| compound | space group | case | method | remark | result |
|---|---|---|---|---|---|
| a Ga dangling bond (backed by two Sb and one O) near the interface of Al2O3 on Ga-terminated GaSb(001) | - | 0.2 Å into the GaSb from interface 1, the upper cation-terminated (001) face of GaSb against Al2O3, total charge 0, reaction: Ga• + HF → Ga-F + H | LC-ωPBE | one path at one site in one model; the released atom ends up bonded, not free; an end point may not be fully relaxed; more than one step, with one saddle converged; the path dips below its start; the reactants have a lower arrangement; not checked against measurements | Ea,fwd 0.52 eV |
| Nb_Mo-V_S defect pair in a free-standing 2H-MoS2 monolayer | - | - | dielectric-dependent range-separated hybrid r2SCAN | a charge is only barely stable; such values missed their lab check | E(0/+) - E_VBM 0.12 eV; E_CBM - E(0/+) 2.64 eV; (+1/0) transition level referenced to vacuum -6.54 eV |
| N2O adsorbed on bare GaAs(110) | - | coverage 0.74 per nm², reacted: split into N2 (unbound) and O (on Ga), 1 N-O bond opened | HSE06-D3//r2SCAN+rVV10 | the same calculation in r2SCAN+rVV10 missed its lab check; other products may be lower | reaction energy for chemisorption from the gas, with reaction at the surface (negative = exothermic) -2.21 eV |
| TiSi | Pnma | (001) cleavage, FeB-type structure, b < c < a setting, cleaved across a 1.28 Å interplanar gap, Ti-terminated on both faces | RPBE on rescaled r2SCAN geometries | not checked against measurements | relaxed work of separation W_sep in the 1×1 surface cell (both surfaces combined) 3.47 J/m2; unrelaxed work of separation (both surfaces combined) 3.84 J/m2; peak cohesive stress in unrelaxed cleavage, approximated by the stress at r2SCAN's peak-stress opening 29.4 GPa |
| bare (0001) face of alpha-phase Al2O3 | - | ligand transfer O* + BF3 → O-BF2* + F*, which hands F to a top Al atom (originally bonded to 3 O), 1.37 nm² supercell | HSE06-D3(BJ)//r2SCAN+rVV10 | not checked against measurements; other bonds change too | reaction energy from the separated reactants to the product -2.36 eV |
| an extra Ni atom in amorphous Zr2Al2O7 | - | charge +2, Fermi level at mid-gap, mean over cells' lowest sites | HSE06 on r2SCAN geometries | not checked against measurements; a learned potential made the glass | formation energy with μ_Ni set to the energy of an isolated Ni atom -3.63 eV |
| reaction Ni(EtCp)2* → Ni(EtCp)* + (EtCp)* on Ni/Si-terminated NiSi(111) precovered with 1.3 (EtCp) per nm² | - | supercell area of 1.54 nm² | rev-vdW-DF2 | DFT didn't follow the whole path | r(Ni···C) of the scissile bond in the transition structure 2.24 Å; abs(ν_imag) at the TS, rigid slab 59 cm^-1; Q_ads^TS (Bader, net) -1.55 e; zero-point energy correction to the forward activation energy -0.08 eV |
| [Rh(C6H5N3)(H2O)5]³⁺ in aqueous solution | - | octahedral, singlet, ligand bound by 1 ring N, protonated at ring N; ligand, in any protonation state: benzotriazole | ωB97M-V/SMD//B3LYP-D4 with no outer waters | - | E(HOMO) -9.562 eV; ε_LUMO (orbital may be diffuse) -0.805 eV; gas-to-solution transfer energy (continuum solvent model) -1735.5 kJ mol⁻¹; dipole moment relative to the centre of mass 11.84 D |
| atomic N adsorbed on α-cristobalite SiO2(101) with 4.9 Si-H per nm² | - | areal density of adsorbates: 0.61 nm⁻² | r2SCAN+rVV10 | at best metastable, as a reacted form is lower in r2SCAN+rVV10; a bond of the surface opens | shortest N_ads–Si_surf bond distance 1.77 Å; shortest N_ads–O_surf bond distance 1.40 Å |
| o-HfO2 | Pca2_1 | complex of a La-for-Hf substitution and an O monovacancy, lowest-energy configuration for each charge state | DFT-HSE06 | not checked against measurements | minimum principal component of the elastic dipole tensor, charge state +1, Fermi level at the valence band maximum (positive for expansion) 8.3 eV; elastic dipole tensor, middle principal component, q = +1, EF at VBM, positive if the defect expands the lattice 12.5 eV; highest principal component of the elastic dipole tensor, P_max (charge state +1, Fermi level at the valence band maximum, positive for expansion of the host) 14.5 eV |
| amorphous Ga-Zn-O with Ga:Zn = 1:2 | - | O atom (of a hydroxyl; neighbours Ga at 1.90 Å (which has 4 O), Zn at 2.04 Å (4 O), Zn at 2.26 Å (5 O); H at 1.011 Å; 1.01 Å from the defect) at interstitial H (charge +1; as a hydroxyl; nearest metals Zn at 2.3 Å, Zn at 2.5 Å, Ga at 2.6 Å, Zn at 2.8 Å and Zn at 2.9 Å) | DFT-r2SCAN | such values missed their lab check; a learned potential made the glass | NQCC C_Q for ¹⁷O -4.13 MHz; electric field gradient asymmetry parameter 0.42 |
| BP | F-43m | arsenic on a boron site at a coherent twin boundary (CTB) on (111), rotation-type twin, total supercell charge 0 | HSE06 on r2SCAN geometries (VASP) | not checked against measurements | E_seg at the site nearest the fault plane, negative for binding 0.198 eV; segregation energy at the lowest-energy site near the fault (negative = bound) -0.051 eV |
| amorphous In-Zn-O with In:Zn = 1:2 | - | H atom (of a hydroxyl; nearest O at 0.993 and 1.69 Å; its O has Zn at 2.01 Å (which has 3 O), In at 2.12 Å (5 O), In at 2.62 Å (7 O)) at an O vacancy holding two H (charge +2; as one H on metal and a hydroxyl; the missing O was bonded to 1 In and 3 Zn; nearest metals Zn at 1.9 Å, Zn at 2.0 Å, In at 2.2 Å, Zn at 2.2 Å and Zn at 2.8 Å) | LAK on r2SCAN geometries | such values missed their lab check, which had only other elements; a learned potential made the glass | ²H QCC (C_Q) 0.205 MHz; electric field gradient asymmetry parameter 0.08 |
| cyclic CH2CH2CH2CH2CH2 adsorbed on the Pt(111) surface | - | - | r2SCAN+rVV10//rev-vdW-DF2 | the same calculation in rev-vdW-DF2 missed its lab check on binding energies | ΔG_ads (harmonic approximation, 200 °C, 10 Pa) 0.34 eV; ΔG_ads (harmonic approximation, 300 °C, 10 Pa) 0.58 eV; ΔG_ads (harmonic approximation, 400 °C, 10 Pa) 0.82 eV |
| reaction Ni(acac)* → Ni(CH3C(O)CHC(CH2)O)* + H* on Al-terminated Ni2Al3(10-11) | - | acac: acetylacetonate | optB88-vdW//rev-vdW-DF2 | the same calculation in rev-vdW-DF2 missed its lab check; the barrier may be too low, as DFT didn't follow the whole path | reaction barrier measured from the adsorbed reactant 0.35 eV |
| V diffusion along the Σ7 (21-30)[0001] symmetric tilt grain boundary in hcp Ru | - | - | RPBE | the same calculation in r2SCAN missed its lab check | migration energy of the V–vacancy pair on Ru sites along [0001] 1.33 eV; migration energy of the V–vacancy pair on Ru sites along [4-510] 2.14 eV; V interstitial(cy) migration barrier along [0001] 0.90 eV |
| HfSi2 | Cmcm | freestanding 0.83 nm (110) film, [1-10] transport at 300 K, 14-atomic-layer slab with two Si-terminated surfaces, each cleaved 0.38 Å above the underlying Si layer | RPBE on rescaled r2SCAN geometries | not checked against measurements | conductance per unit width in the ballistic limit (Fermi energy shifted by -0.2 eV) 4.18 G₀/nm; conductance per unit width in the ballistic limit (Fermi energy shifted by -0.1 eV) 3.71 G₀/nm; conductance per unit width in the ballistic limit (Fermi energy shifted by +0.1 eV) 2.16 G₀/nm; conductance per unit width in the ballistic limit (Fermi energy shifted by +0.2 eV) 2.37 G₀/nm |
| TS for gas-phase protolytic ligand exchange between RhCl3 and HN(CH3)2 forming Rh(N(CH3)2)Cl2 with release of HCl | - | singlet PES | ωB97X-D3(BJ) | - | unsigned imaginary frequency νi 182 cm^-1; length of the extra rhodium-carbon bond connecting the two reaction partners 2.28 Å; Rh-C Mayer bond order (extra bond between the reactants) 0.24; length of the extra rhodium-hydrogen bond connecting the two reaction partners 1.83 Å; Rh-H Mayer bond order (extra bond between the reactants) 0.28; q_Hirshfeld (first reactant fragment) -0.19 e |
| wurtzite ZnO with 16.7% Li and 16.7% Al on the cation sublattice | - | cell relaxed to zero stress, single Zn32Li8Al8O48 SQS, lowest-energy polarization inversion path found with no imposed uniformity, 48 f.u. | r2SCAN+rVV10 | - | volume per cation site at the transition state 22.63 Å3; axial ratio c/a of the saddle-point configuration 1.588; calculated VBM–CBM gap (at the transition state) 1.45 eV |
| β-Si3N4(0001) (NH2: 6.0 nm⁻², NH: 6.0 nm⁻²) | - | etch step (*N)2(*NH)Si(OCH3) + H2O(g) → (*N)2(*NH)Si(OH) + CH3OH(g) (H2O replacing OCH3), cell area 1.50 nm² | r2SCAN+rVV10 | this method missed its lab check on barriers; a lower path may exist | forward barrier from the adsorbed state 2.50 eV; energy of the transition state with respect to the infinitely separated reactants 1.96 eV; ΔE‡_rev (adsorbed products → TS) 2.79 eV |
| O interstitial in the interfacial region of amorphous Al2O3 on the (-201) surface of β-Ga2O3 | - | 0.7 Å into the β-Ga2O3 from interface 1, bonded to 1 Al + 1 Ga + 1 O at charge +1, bonded to 3 Al at charge -2, Fermi level at the VBM of β-Ga2O3, against O2 molecules | HISS | one site in one model; the defect moves or rebonds away from this site; its depth differs with its charge; not checked against measurements | formation energy for a defect charge of -1 5.83 eV; formation energy for a defect charge of -2 9.31 eV |
| the aqueous cleavage of the Si-O bond of SiF3-OH by H3PO4 with H3O⁺ | - | 3 further explicit waters, etchant at 1 mol/L, its parts already together, associative path | B3LYP-D4/C-PCM | this method missed its lab check | free energy rise between the two structures that determine the ωB97M-V barrier (25 °C) 34.7 kJ mol⁻¹ |
| N dangling bond backed by three Ga, with the N replaced by Se, near the SiO2/polar Al0.25Ga0.75N interfaces | - | 1.1 Å deep in Al0.25Ga0.75N, interface 2, N-face (000-1) Al0.25Ga0.75N/SiO2 | DFT-HSE06 | one site in one model; the defect moves or rebonds away from this site; this method missed its lab check | isotropic O-17 hyperfine coupling constant of the atom with the largest spin density, charge state +1 -91.9 MHz |
| gas-phase dissociative electron attachment e⁻ + SiPhCl2 → SiPhCl + Cl⁻ | - | - | CCSD(T)//ωB97X-D3(BJ) | not checked against measurements | thermochemical reaction threshold ΔE(0 K) -0.34 eV |